Calculated properties

crystal; space group; functional; remark; result; lab value
Os2AlInO8; #2; LDA; doubtful; V/N 10.5 Å³ per atom; -
Ir2NiAg2; #166; r2SCAN+rVV10; -; "electronic density of states near the Fermi level (within about 0.2 eV) 0.864 states/eV per atom; spin polarization near EF -23.18 %; largest single-site spin moment (m_max) 0.616 μ_B"; -
V3Ag; #65; r²SCAN; -; formation energy 0.15 eV/atom; -
LuCuOS; R-3m; PBEsol; -; formation energy -2.05 eV/atom; -
Al4BAs3Sb2; #160; PBEsol; -; V/N 23.5 Å³ per atom; -
Co2Si2Ge; #164; SCAN; -; formation energy -0.27 eV/atom; -
Ir2Si3; #164; PBEsol; -; "lowest zone-center optical phonon frequency (negative if imaginary) 95.84 cm⁻¹; phonon-induced electrical resistivity parallel to the basal plane at 300 K 15.07 μΩ-cm; phonon-limited resistivity along the c axis at 300 K 41.62 μΩ-cm; dimensionless electron–phonon coupling λel-ph 0.391; average distance an electron travels between collisions at 300 K 10.20 nm"; -
L12 tantalum trialuminide; -; PET-OMAD-S (machine-learned potential); -; formation energy -0.14 eV/atom; TaAl3 (I4/mmm): formation enthalpy = -95.3 kJ/mol, or -0.247 eV/atom (298 K, Knudsen effusion mass spectrometry)